Computed values

Q: What does r²SCAN+rVV10 with HSE06 band edges give for a film of Al(111) on AlF₃(112̄0) (rhombohedral trifluoride type)?
A: The Schottky barrier Φn is 1.12 eV.

Task: estimate the r²SCAN+rVV10 with HSE06 band edges result for the Cu(111)/monolayer MoS₂ junction (remark: this method failed a lab check: a barrier's change between two contacts, against spectra).
Answer: Schottky barrier Φn 0.493 eV and Schottky barrier Φp 1.58 eV

Task: estimate the r²SCAN+rVV10 with HSE06 band edges result for CoAl(110) on LaAlO3(10−14) (rhombohedral perovskite structure).
Answer: Schottky barrier Φn 1.55 eV

Task: estimate the r²SCAN+rVV10 with HSE06 band edges result for Pm-3m YZn(100) on R3m InSe(0001), fit 2 (remark: this method failed a lab check: a barrier's change between two metals on one substrate).
Answer: Schottky barrier Φn 0.534 eV and Schottky barrier Φp 0.590 eV

Task: estimate the r²SCAN+rVV10 with HSE06 band edges result for a film of Bi(0001) on NaTaO₃(001) (orthorhombic perovskite type).
Answer: Schottky barrier Φn 0.221 eV

Task: estimate the r²SCAN+rVV10 with HSE06 band edges result for ZnSe(110) with a tetragonal MoO₂(101) overlayer (remark: this method failed a lab check: a barrier's change between two metals on one substrate).
Answer: Schottky barrier Φn 0.533 eV and Schottky barrier Φp 1.81 eV

Q: What does r²SCAN+rVV10 with HSE06 band edges give for Ba₂ZnAs₂(010) with a bcc W(100) overlayer, lattice match 2 (remark: this method failed a lab check: a barrier's change between two metals on one substrate)?
A: The Schottky barrier Φn is 0.132 eV and the Schottky barrier Φp is 0.985 eV.

Task: estimate the r²SCAN+rVV10 with HSE06 band edges result for MgNb₂O₆(100) with a hexagonal NbN(101̄1) overlayer (remark: this method failed a lab check: a barrier's change between two metals on one substrate).
Answer: Schottky barrier Φn 1.05 eV and Schottky barrier Φp 4.13 eV

Task: estimate the r²SCAN+rVV10 with HSE06 band edges result for Bi₂O₂S(110) with a Cr₅B₃(112) overlayer (remark: this method failed a lab check: a barrier's change between two metals on one substrate).
Answer: Schottky barrier Φn -0.563 eV and Schottky barrier Φp 1.90 eV

Task: estimate the r²SCAN with HSE06 band edges result for Ni2Si on SiGe(110).
Answer: Schottky barrier Φn 0.455 eV and Schottky barrier Φp 0.579 eV

Q: What does r²SCAN with hybrid band edges give for a-Ca₀.₆Sr₀.₄O in contact with GaN (remark: a learned potential made the glass; this method failed a lab check: barrier for electrons)?
A: The CBO (insulator relative to the semiconductor) is 0.856 eV.

Task: estimate the r²SCAN+rVV10 with HSE06 band edges result for a film of Au(111) on AlF₃(101̄0) (rhombohedral trifluoride type).
Answer: Schottky barrier Φn 3.03 eV

Task: estimate the r²SCAN+rVV10 with HSE06 band edges result for TlF₃(010) with a HfSiS(001) overlayer (remark: this method failed a lab check: a barrier's change between two metals on one substrate).
Answer: Schottky barrier Φn -0.691 eV and Schottky barrier Φp 3.93 eV

Q: What does r²SCAN+rVV10 with HSE06 band edges give for Pm-3m Sc3InN(110) on P31c Si3N4(10-10) (remark: this method failed a lab check: a barrier's change between two metals on one substrate)?
A: The Schottky barrier Φn is 3.49 eV and the Schottky barrier Φp is 2.66 eV.

Task: estimate the r²SCAN+rVV10 with HSE06 band edges result for Fm-3m Ag(110) on R-3m SrCN2(01-12) (remark: this method failed a lab check: a barrier's change between two metals on one substrate).
Answer: Schottky barrier Φn 2.23 eV and Schottky barrier Φp 2.18 eV

Q: What does r²SCAN with HSE06 band edges give for Pb/Si(001)?
A: The Schottky barrier Φn is 0.781 eV and the Schottky barrier Φp is 0.338 eV.
In experiments on Pb on Si, the Schottky barrier for electrons is 0.7 eV ((111) face, Pb on Si(111) 7x7 surface, capacitance-voltage) and the Schottky barrier for holes is 0.55 eV (300 K).

Q: What does r²SCAN+rVV10 with HSE06 band edges give for Nd₂O₃(0001) with an Al(111) overlayer (remark: this method failed a lab check: a barrier's change between two metals on one substrate; 4f levels left out)?
A: The Schottky barrier Φn is 1.62 eV and the Schottky barrier Φp is 3.65 eV.

Task: estimate the r²SCAN+rVV10 with HSE06 band edges result for P63/mmc Ru(0001) on Fm-3m Rb2PtCl6(111) (remark: this method failed a lab check: a barrier's change between two metals on one substrate).
Answer: Schottky barrier Φn 1.15 eV and Schottky barrier Φp 1.86 eV

Task: estimate the r²SCAN+rVV10 with HSE06 band edges result for Pm-3m TbHg(100) on I4/mcm BaTe2(101) (remark: this method failed a lab check: a barrier's change between two metals on one substrate; 4f levels left out).
Answer: Schottky barrier Φn 0.187 eV and Schottky barrier Φp 0.893 eV

Task: estimate the r²SCAN+rVV10 with HSE06 band edges result for Co(0001) on TiO2-ended SrTiO3(001) (cubic perovskite structure).
Answer: Schottky barrier Φn 0.386 eV

Task: estimate the r²SCAN+rVV10 with HSE06 band edges result for Ca₃PN(110) with a Co₂Si(101) overlayer (remark: this method failed a lab check: a barrier's change between two metals on one substrate).
Answer: Schottky barrier Φn 1.54 eV and Schottky barrier Φp 0.0797 eV

Q: What does r²SCAN+rVV10 with HSE06 band edges give for Fm-3m TiN(100) on Fm-3m HoN(100) (remark: this method failed a lab check: a barrier's change between two metals on one substrate; 4f levels left out)?
A: The Schottky barrier Φn is -0.221 eV and the Schottky barrier Φp is 1.05 eV.

Q: What does r²SCAN+rVV10 with HSE06 band edges give for YBO₃(100) with a ZrS(001) overlayer (remark: this method failed a lab check: a barrier's change between two metals on one substrate)?
A: The Schottky barrier Φn is 2.86 eV and the Schottky barrier Φp is 4.26 eV.

Task: estimate the r²SCAN+rVV10 with HSE06 band edges result for CaNb₂O₆(100) with a Be(0001) overlayer (remark: this method failed a lab check: a barrier's change between two metals on one substrate).
Answer: Schottky barrier Φn 4.47 eV and Schottky barrier Φp 0.814 eV

Q: What does r²SCAN+rVV10 with HSE06 band edges give for GdGaO₃(001) with a Nb₅Te₄(110) overlayer (remark: this method failed a lab check: a barrier's change between two metals on one substrate; 4f levels left out)?
A: The Schottky barrier Φn is 2.56 eV and the Schottky barrier Φp is 3.26 eV.

Q: What does r²SCAN+rVV10 with HSE06 band edges give for Fm-3m TaN(100) on P63/mmc Zr2N2S(0001), fit 2 (remark: this method failed a lab check: a barrier's change between two metals on one substrate)?
A: The Schottky barrier Φn is -0.0934 eV and the Schottky barrier Φp is 1.52 eV.

Task: estimate the r²SCAN+rVV10 with HSE06 band edges result for the Pt(110)/monolayer WSSe (S side down) junction (remark: this method failed a lab check: a barrier's change between two contacts, against spectra).
Answer: Schottky barrier Φn 0.862 eV and Schottky barrier Φp 1.07 eV

Task: estimate the r²SCAN+rVV10 with HSE06 band edges result for BaAu₂P₄(011) with a Mg(101̄1) overlayer (remark: this method failed a lab check: a barrier's change between two metals on one substrate).
Answer: Schottky barrier Φn 0.294 eV and Schottky barrier Φp 0.473 eV

Task: estimate the r²SCAN+rVV10 with HSE06 band edges result for C2/m NbAs2(20-1) on F-43m BeTe(110) (remark: this method failed a lab check: a barrier's change between two metals on one substrate).
Answer: Schottky barrier Φn 1.43 eV and Schottky barrier Φp 0.949 eV

Q: What does r²SCAN+rVV10 with HSE06 band edges give for SnSb₂Te₄(0001) with an In(101) overlayer (remark: this method failed a lab check: a barrier's change between two metals on one substrate)?
A: The Schottky barrier Φn is -0.287 eV and the Schottky barrier Φp is 0.505 eV.

Task: estimate the r²SCAN+rVV10 with HSE06 band edges result for I4/mmm TiAl3(112) on Pca21 HfO2(210) (remark: this method failed a lab check: a barrier's change between two metals on one substrate).
Answer: Schottky barrier Φn 1.98 eV and Schottky barrier Φp 4.06 eV

Q: What does r²SCAN+rVV10 with HSE06 band edges give for Pm-3m NbRh3(111) on C2/m In2Si2O7(110) (remark: this method failed a lab check: a barrier's change between two metals on one substrate)?
A: The Schottky barrier Φn is 1.04 eV and the Schottky barrier Φp is 3.74 eV.